Calculated properties

Cr6GaAl intermetallic (Pm-3), keeping the Mo6GaAl lattice by DFT (PBEsol) (remark: doubtful) -> density of electronic states g(E) within roughly 0.2 eV on either side of the Fermi level 0.877 states/eV per atom
zirconium sulfide ZrS (P4/nmm), +2% (100) biaxial strain by DFT (PBE) -> density of electronic states g(E) within roughly 0.2 eV on either side of the Fermi level 0.654 states/eV per atom, mean Fermi speed 4.781 10⁵ m/s, ΔE vs. the undeformed cell 4.796 meV atom⁻¹, average in-plane stress (tensile positive) 2.180 GPa
TaW (Cmmm) by DFT (LDA) -> density of electronic states g(E) within roughly 0.2 eV on either side of the Fermi level 0.663 states/eV per atom, mean Fermi speed 7.080 10⁵ m/s
WTi4C2N3 (R3m) by TPSS -> density of electronic states g(E) within roughly 0.2 eV on either side of the Fermi level 0.413 states/eV per atom
Ga2SbBN4 (P-6m2) by rev-vdW-DF2 -> density of electronic states g(E) within roughly 0.2 eV on either side of the Fermi level 0.239 states/eV per atom
zirconium titanium nitride ZrTi3N4 (R-3m), -1.5% (0001) biaxial strain by DFT (LDA) -> density of electronic states g(E) within roughly 0.2 eV on either side of the Fermi level 0.393 states/eV per atom
tungsten molybdenum chromium carbide W2MoCrC4 (Pmm2), -1.5% (001) biaxial strain by DFT (PBEsol) -> density of electronic states g(E) within roughly 0.2 eV on either side of the Fermi level 0.213 states/eV per atom, ΔE vs. the undeformed cell 12.07 meV atom⁻¹, average in-plane stress (tensile positive) -13.33 GPa
hafnium zirconium titanium nitride Hf2Zr2TiN5 (R-3m) by rSCAN -> density of electronic states g(E) within roughly 0.2 eV on either side of the Fermi level 0.366 states/eV per atom
Ni3Sn intermetallic (Fm-3m) by PW91 -> density of electronic states g(E) within roughly 0.2 eV on either side of the Fermi level 0.673 states/eV per atom, mean Fermi speed 4.861 10⁵ m/s
rhombohedral Sb by LDA+SOC (remark: doubtful) -> density of electronic states g(E) within roughly 0.2 eV on either side of the Fermi level 0.068 states/eV per atom
PdPtSbSn (P3m1) by DFT (PBE) -> density of electronic states g(E) within roughly 0.2 eV on either side of the Fermi level 0.459 states/eV per atom, mean Fermi speed 6.916 10⁵ m/s
hafnium silicide HfSi2 (Fm-3m) by DFT (PBEsol) -> density of electronic states g(E) within roughly 0.2 eV on either side of the Fermi level 0.754 states/eV per atom, mean Fermi speed 5.207 10⁵ m/s, energy relative to the Fddd phase 824.4 meV atom⁻¹